PBEsol gives the (110) face of orthorhombic KMnFeAs$_2$ (space group Cmme) (7.3 Å thin film) a mean nearest-neighbour (NN) spacing of 2.499 angstrom, a geometric slab thickness excluding atomic radii of 6.509 angstrom and a minimum nearest-neighbour distance of 2.244 angstrom.